Computed values

unimolecular rate theory on ωB97M-V//PBE0-D3(BJ) predicts that gaseous AlH2(CH3CH(CH3)O) (at 10 Pa with 100 Pa N2 as the bath gas) (remark: this method missed its lab check on main-group rates) has a log10(k_max / s⁻¹) for total one-step unimolecular decomposition at 100 °C, with k_max an upper bound of -8.1, a log10(k_max / s⁻¹) for total one-step unimolecular decomposition at 200 °C, with k_max an upper bound of -2.7, a log10(k_max / s⁻¹) for total one-step unimolecular decomposition at 300 °C, with k_max an upper bound of 0.8, a log10(k_max / s⁻¹) for total one-step unimolecular decomposition at 400 °C, with k_max an upper bound of 2.8 and a lower-limit temperature for total one-step unimolecular decomposition at 0.01 s⁻¹ of 215 °C.
unimolecular rate theory on ωB97M-V//PBE0-D3(BJ) predicts that gaseous CH3CH2I (at 10 Pa with 100 Pa N2 as the bath gas) (remark: this method missed its lab check on main-group rates) has a log10(k_max / s⁻¹) for total one-step unimolecular decomposition at 100 °C, with k_max an upper bound of -15.3, a log10(k_max / s⁻¹) for total one-step unimolecular decomposition at 200 °C, with k_max an upper bound of -9.0, a log10(k_max / s⁻¹) for total one-step unimolecular decomposition at 300 °C, with k_max an upper bound of -5.1, a log10(k_max / s⁻¹) for total one-step unimolecular decomposition at 400 °C, with k_max an upper bound of -2.4 and a lower-limit temperature for total one-step unimolecular decomposition at 0.01 s⁻¹ of 420 °C.
unimolecular rate theory on CCSD(T)//PBE0-D3(BJ) predicts that gaseous WH2Cp2 (at 10 Pa with 100 Pa N2 as the bath gas) (remark: the same calculation in ωB97M-V missed its lab check on main-group rates; the fastest channel needs a change of spin, so may be far slower) has a log10(k_max / s⁻¹) for total one-step unimolecular decomposition at 100 °C, with k_max an upper bound of -6.8, a log10(k_max / s⁻¹) for total one-step unimolecular decomposition at 200 °C, with k_max an upper bound of -1.4, a log10(k_max / s⁻¹) for total one-step unimolecular decomposition at 300 °C, with k_max an upper bound of 2.0, a log10(k_max / s⁻¹) for total one-step unimolecular decomposition at 400 °C, with k_max an upper bound of 4.4 and a lower-limit temperature for total one-step unimolecular decomposition at 0.01 s⁻¹ of 185 °C.
unimolecular rate theory on CCSD(T)//PBE0-D3(BJ) predicts that gaseous MoOF2 (at 10 Pa with 100 Pa N2 as the bath gas) (remark: the same calculation in ωB97M-V missed its lab check on main-group rates) has a log10(k_max / s⁻¹) for total one-step unimolecular decomposition at 100 °C, with k_max an upper bound of -59.4, a log10(k_max / s⁻¹) for total one-step unimolecular decomposition at 200 °C, with k_max an upper bound of -44.1, a log10(k_max / s⁻¹) for total one-step unimolecular decomposition at 300 °C, with k_max an upper bound of -34.2 and a log10(k_max / s⁻¹) for total one-step unimolecular decomposition at 400 °C, with k_max an upper bound of -27.3.
unimolecular rate theory on ωB97M-V//PBE0-D3(BJ) predicts that gaseous Al(hfac)Cl2 (10 Pa in 100 Pa of N2, hfac: hexafluoroacetylacetonate) (remark: this method missed its lab check on main-group rates; faster routes may be missing) has a log10(k_max / s⁻¹) for total one-step unimolecular decomposition at 100 °C, with k_max an upper bound of -35.6, a log10(k_max / s⁻¹) for total one-step unimolecular decomposition at 200 °C, with k_max an upper bound of -23.8, a log10(k_max / s⁻¹) for total one-step unimolecular decomposition at 300 °C, with k_max an upper bound of -16.0, a log10(k_max / s⁻¹) for total one-step unimolecular decomposition at 400 °C, with k_max an upper bound of -10.6 and a lower-limit temperature for total one-step unimolecular decomposition at 0.01 s⁻¹ of 660 °C.
unimolecular rate theory on r²SCAN-D4//PBE0-D3(BJ) gives gaseous CH3C(CH2)NC(CH3)NC(CH3)CH3 (at 10 Pa with 100 Pa N2 as the bath gas) (remark: the same calculation in ωB97M-V missed its lab check on main-group rates; faster routes may be missing) a log10(k_max / s⁻¹) for total one-step unimolecular decomposition at 100 °C, with k_max an upper bound of -21.3, a log10(k_max / s⁻¹) for total one-step unimolecular decomposition at 200 °C, with k_max an upper bound of -12.7, a log10(k_max / s⁻¹) for total one-step unimolecular decomposition at 300 °C, with k_max an upper bound of -7.1, a log10(k_max / s⁻¹) for total one-step unimolecular decomposition at 400 °C, with k_max an upper bound of -3.1 and a lower-limit temperature for total one-step unimolecular decomposition at 0.01 s⁻¹ of 435 °C.
unimolecular rate theory on ωB97M-V//PBE0-D3(BJ) predicts that gaseous N2O (at 10 Pa with 100 Pa N2 as the bath gas) (remark: this method missed its lab check on main-group rates; the fastest channel needs a change of spin, so may be far slower) has a log10(k_max / s⁻¹) for total one-step unimolecular decomposition at 100 °C, with k_max an upper bound of -12.9, a log10(k_max / s⁻¹) for total one-step unimolecular decomposition at 200 °C, with k_max an upper bound of -8.2, a log10(k_max / s⁻¹) for total one-step unimolecular decomposition at 300 °C, with k_max an upper bound of -5.3, a log10(k_max / s⁻¹) for total one-step unimolecular decomposition at 400 °C, with k_max an upper bound of -3.2 and a lower-limit temperature for total one-step unimolecular decomposition at 0.01 s⁻¹ of 475 °C.
unimolecular rate theory on CCSD(T)//PBE0-D3(BJ) gives gaseous Si2H6 (at 10 Pa with 100 Pa N2 as the bath gas) (remark: the same calculation in ωB97M-V missed its lab check on main-group rates) a log10(k_max / s⁻¹) for total one-step unimolecular decomposition at 100 °C, with k_max an upper bound of -14.2, a log10(k_max / s⁻¹) for total one-step unimolecular decomposition at 200 °C, with k_max an upper bound of -8.0, a log10(k_max / s⁻¹) for total one-step unimolecular decomposition at 300 °C, with k_max an upper bound of -4.1, a log10(k_max / s⁻¹) for total one-step unimolecular decomposition at 400 °C, with k_max an upper bound of -1.5 and a lower-limit temperature for total one-step unimolecular decomposition at 0.01 s⁻¹ of 380 °C.
unimolecular rate theory on CCSD(T)//PBE0-D3(BJ) gives gaseous CH3C(CH2)NH2 (10 Pa in 100 Pa of N2) (remark: the same calculation in ωB97M-V missed its lab check on main-group rates; faster routes may be missing) a log10(k_max / s⁻¹) for total one-step unimolecular decomposition at 100 °C, with k_max an upper bound of -35.4, a log10(k_max / s⁻¹) for total one-step unimolecular decomposition at 200 °C, with k_max an upper bound of -24.4, a log10(k_max / s⁻¹) for total one-step unimolecular decomposition at 300 °C, with k_max an upper bound of -17.3, a log10(k_max / s⁻¹) for total one-step unimolecular decomposition at 400 °C, with k_max an upper bound of -12.2 and a lower-limit temperature for total one-step unimolecular decomposition at 0.01 s⁻¹ of 765 °C.
unimolecular rate theory on ωB97M-V//PBE0-D3(BJ) gives gaseous [CH3][N]1[SiH]2[N]([CH3])[C]12[CH3] (at 10 Pa with 100 Pa N2 as the bath gas) (remark: this method missed its lab check on main-group rates; faster routes may be missing) a log10(k_max / s⁻¹) for total one-step unimolecular decomposition at 100 °C, with k_max an upper bound of -21.7, a log10(k_max / s⁻¹) for total one-step unimolecular decomposition at 200 °C, with k_max an upper bound of -13.1, a log10(k_max / s⁻¹) for total one-step unimolecular decomposition at 300 °C, with k_max an upper bound of -7.6, a log10(k_max / s⁻¹) for total one-step unimolecular decomposition at 400 °C, with k_max an upper bound of -3.7 and a lower-limit temperature for total one-step unimolecular decomposition at 0.01 s⁻¹ of 455 °C.
unimolecular rate theory on CCSD(T)//PBE0-D3(BJ) gives gaseous SiCl2F2 (at 10 Pa with 100 Pa N2 as the bath gas) (remark: the same calculation in ωB97M-V missed its lab check on main-group rates) a log10(k_max / s⁻¹) for total one-step unimolecular decomposition at 100 °C, with k_max an upper bound of -49.6, a log10(k_max / s⁻¹) for total one-step unimolecular decomposition at 200 °C, with k_max an upper bound of -35.8, a log10(k_max / s⁻¹) for total one-step unimolecular decomposition at 300 °C, with k_max an upper bound of -26.9 and a log10(k_max / s⁻¹) for total one-step unimolecular decomposition at 400 °C, with k_max an upper bound of -20.8.
unimolecular rate theory on ωB97M-V//PBE0-D3(BJ) predicts that gaseous RhCl(CO)2 (at 10 Pa with 100 Pa N2 as the bath gas) (remark: this method missed its lab check on main-group rates; faster routes may be missing) has a log10(k_max / s⁻¹) for total one-step unimolecular decomposition at 100 °C, with k_max an upper bound of -8.0, a log10(k_max / s⁻¹) for total one-step unimolecular decomposition at 200 °C, with k_max an upper bound of -2.4, a log10(k_max / s⁻¹) for total one-step unimolecular decomposition at 300 °C, with k_max an upper bound of 1.3, a log10(k_max / s⁻¹) for total one-step unimolecular decomposition at 400 °C, with k_max an upper bound of 3.8 and a lower-limit temperature for total one-step unimolecular decomposition at 0.01 s⁻¹ of 210 °C.